Computed values

SnS<sub>2</sub> monolayer on a polar CuBiP<sub>2</sub>S<sub>6</sub> monolayer, √3×√3 on 1×1 cells, rotated by 30°, the polar layer strained to fit, the polar layer's dipole towards SnS2, which lies on its side with the Cu
functional: rev-vdW-DF2
remark: not checked against measurements
conduction band edge difference (SnS<sub>2</sub> minus polar layer): -1.322 eV
conduction band edge E<sub>c</sub> of SnS<sub>2</sub> with respect to the vacuum level beneath the polar layer: -5.662 eV